DFT results

[HSE06] O vacancy with added H and F near the a-HfO2/a-SiO2 interface, z = 0.3 Å into amorphous HfO2, with z = 0 at interface 1 (remark: one site in one model; this method missed its lab check): isotropic part of the 177Hf hyperfine tensor at the atom with the largest spin, charge state +1 = 37.2 MHz